When the Al–Si(110) contact with 3 ML of GaP inserted at the interface is calculated with PBEsol, the log10 of the midgap density of states is 13.27 per eV and cm² and the work of separation (WoS) is 2.06 J/m2. When HfO2 with a vacant four-coordinated site next to scandium and yttrium under Δμ(O) = −2 eV conditions is calculated with VASP (HSE06 single points, Freysoldt), the thermal ionisation energy of the first trapped electron is 1.78 eV and the relaxation energy of the first added electron is 1.15 eV. When Nb5Ga3 in No. 140 is calculated with r2SCAN, the net magnetic moment μ is 0.00 μ_B/atom. We ran r2SCAN on DyNiB12 in No. 216 (remark: 4f moments left out) and found that its net magnetic moment μ is 0.00 μ_B/atom. We ran r2SCAN on RbMoO2(AsO4) in No. 70 and found that its enthalpy of formation is -1.88 eV per atom. We ran r²SCAN+D4 on ordered CuI0.5Br0.5 in No. 129 and found that its density is 5.76 g/cm3 and its E_compound − E_competing phases is 50 meV atom⁻¹. We ran r2SCAN on NiRhSb3Te in No. 4 and found that its volume is 21.5 Å^3/atom. We ran r²SCAN+rVV10 on a (001)-oriented surface of BaAgBi in No. 129 and found that its γ_surf is 0.38 J/m2. We ran r²SCAN+rVV10 on 1T-hafnium(IV) telluride in No. 164 and found that its single-layer E_vac − E_VBM (E_vac − EF for a metal) is 4.82 eV, its vacuum-level shift from one side of a freestanding layer to the other is 0.00 eV, its theoretical bandgap difference ΔEg (isolated layer minus bulk crystal) is 0.00 eV, its 2D magnetization M2D of a freestanding layer is 0 μB per nm² and its energy per unit area required to peel a layer from the bulk is 19.9 meV/Å^2. When BaLaGa in No. 63 is calculated with r²SCAN+rVV10, the density is 4.97 g/cm3 and the cohesion energy is 3.55 eV per atom. We ran PET-OMat corrected by r²SCAN, by classical dynamics on Sm2O2(SO4) in No. 15 (element: O, temperature: 1200, vacancies: 2) (remark: an upper limit) and found that its log₁₀ Dtr of O (or upper bound) at 1200 K for a vacancy fraction of 2% on its sublattice (classical MD, DFT-corrected potential) is -8.31 cm²/s and its logarithm of the oxygen ion conductivity (or its upper limit) at 1200 K with 2% vacancies on the oxygen sublattice is -2.82 log₁₀ of S/cm. We ran r²SCAN+rVV10 on Tl15Sm15In2Se32 in No. 166 (nonmagnetic calculation) and found that its density is 7.09 g/cm3. When GdCo2Ge2 in No. 139 is calculated with r2SCAN, the net magnetic moment μ is 0.00 μ_B/atom. We ran r2SCAN on Li2CaCu3 in No. 191 and found that its volume is 15.9 Å^3/atom. We ran r2SCAN on LaPa3As in No. 139 and found that its density is 11.81 g/cm3, its E_compound − E_competing phases is 202 meV atom⁻¹, its cohesion energy is 5.72 eV per atom and its total DOS at the Fermi energy is 1.68 per eV per atom. When LaCuS2 in No. 14 is calculated with r²SCAN+rVV10, the density is 5.42 g/cm3 and the cohesion energy is 5.34 eV per atom. Measurements on it find a density of 5.29 g/cm³ (monoclinic, single crystal, directly measured density).